Within MS2, BaAgAl6 [P4/mmm, tetragonal] (same cell size and shape as BaAgZn6) is found to have a DOS within ~0.2 eV of EF of 0.263 states/eV per atom.
Within LDA, B19 VPt is found to have a DOS within ~0.2 eV of EF of 0.995 states/eV per atom and a Fermi-surface average of vF of 3.119 10⁵ m/s.
Within HSE06, Ge3Si4C3 [Cm] (at 12 GPa) (remark: doubtful: the k-mesh, or the interpolation on it, may be too coarse) is found to have a DOS within ~0.2 eV of EF of 0.096 states/eV per atom.
MnFe3PtCo [Pmm2, orthorhombic] was studied in PBEsol (remark: doubtful), where its DOS within ~0.2 eV of EF equals 0.988 states/eV per atom, its spin polarization near the Fermi level equals -7.43 %, its largest single-site spin moment (m_max) equals 2.463 Bohr magnetons, its magnetocrystalline anisotropy energy (positive for an easy axis) equals -0.042 meV atom⁻¹, its K_MCA (> 0 for an easy axis) equals -0.581 MJ/m³ and its μ_orb of the most magnetic element equals 0.054 Bohr magnetons.
Nb2VN3 [R32, rhombohedral] (+2.4% [1-100] uniaxial strain) was studied in optB88-vdW, where its DOS within ~0.2 eV of EF equals 0.144 states/eV per atom.
Hf4N2AsS [P-6m2, hexagonal] was studied in PBEsol, where its DOS within ~0.2 eV of EF equals 0.358 states/eV per atom.
Within r2SCAN, yttrium monocarbide [Cmcm, orthorhombic] (same cell size and shape as YB) is found to have a DOS within ~0.2 eV of EF of 0.503 states/eV per atom and a Fermi-surface average of vF of 4.558 10⁵ m/s.
Within r2SCAN, V5Mn4Cu [P4/mmm, tetragonal] is found to have a DOS within ~0.2 eV of EF of 0.519 states/eV per atom.
dhcp aluminum (biaxial ε∥ = +1.5%, (0001) plane) was studied in r2SCAN, where its DOS within ~0.2 eV of EF equals 0.356 states/eV per atom, its Fermi-surface average of vF equals 13.67 10⁵ m/s, its ΔE vs. the undeformed cell equals 4.752 meV atom⁻¹ and its average in-plane stress (tensile positive) equals 2.558 GPa.
Within HSE06, Pt2Ni3Pb4 [P3m1] (-2.25% biaxial strain in the (0001) plane, other dimensions held) is found to have a DOS within ~0.2 eV of EF of 0.358 states/eV per atom, a ΔE vs. the undeformed cell of 16.89 meV atom⁻¹ and an average in-plane stress (tensile positive) of -6.804 GPa.
Nb2NiPt [P2/m, monoclinic] (biaxial ε∥ = +0.75%, (001) plane) was studied in LDA, where its DOS within ~0.2 eV of EF equals 0.984 states/eV per atom.
Within SOGGA11, Mn2Ni3 [R-3m, rhombohedral] (biaxial ε∥ = -1.2%, (10-10) plane) (remark: doubtful: the run may have ended in a false, metastable or unconverged electronic or spin state) is found to have a DOS within ~0.2 eV of EF of 1.891 states/eV per atom and a largest single-site spin moment (m_max) of 0.000 Bohr magnetons.